r2SCAN run on Cd2TiO4 (C2/m) finished: lowest q = 0 optical phonon frequency ν_opt (minus sign if imaginary) = -138.1 cm⁻¹, ⟨ε_∞⟩ = 5.644, directionally averaged long-wavelength refractive index = 2.376
PBEsol run on In2AlGa3P6 (P1) finished: computed minimum direct band gap = 1.423 eV
r2SCAN run on V2AlZn2 (P1) finished: mean atomic volume = 13.9 Å3/atom
MACE-MPA-0+D3(BJ) (machine-learned potential) run on cinnabar (HgS) (P3221), -1.5% biaxial strain in the (10-10) plane finished: elastic strain energy = 1.812 meV atom⁻¹, mean in-plane stress σ_∥ (positive = tensile) = -0.835 GPa
PET-OMAD-S (machine-learned potential) run on SnPbGe2 (Pmc21), +1.6% biaxial strain in the (001) plane finished: elastic strain energy = 4.298 meV atom⁻¹, mean in-plane stress σ_∥ (positive = tensile) = 1.422 GPa
HLE16 run on AuSnAs (R3m) finished: reciprocal of the direction-averaged inverse hole effective mass = 0.166 m₀
PBEsol run on Cu2GeO3 (Imm2) finished: formation energy from the elements = -0.87 eV atom⁻¹
Stillinger-Weber (force field) run on Cd3ZnTe4 (R3m) finished: C44 = 17.04 GPa, Hill-averaged Poisson ratio = 0.309, polycrystalline longitudinal elastic wave velocity v_l = 3.520 km s⁻¹, polycrystalline transverse sound velocity = 1.850 km s⁻¹, Debye characteristic temperature from elastic data = 193.2 K